DFT results

At the GW (G0W0 from PBE) level, CsKBrI [P4mm] (+2% biaxial strain in the (100) plane) shows a calculated band gap E_g of 6.15 eV. According to PBEsol, Sb₂V₂P₃Cl₃ [Pmm2, #25] (at p = 1 GPa) has a density of electronic states g(E) within roughly 0.2 eV on either side of the Fermi level of 0.695 states/eV per atom, a spin polarization near the Fermi level of 33.55 % and a maximum local spin moment of 1.628 μB. According to PBE+U, lead iron manganese oxide (PbFe₃Mn₄O₁₂) [R-3, #148] has a magnetic moment per atom of 0.00 Bohr magnetons per atom. At the PBE level, mullite-type Bi₂Al₄O₉ (+1% uniaxial strain parallel to [010]) shows an E_strain of 0.568 meV/atom and a uniaxial tensile stress (negative in compression) of 1.434 GPa.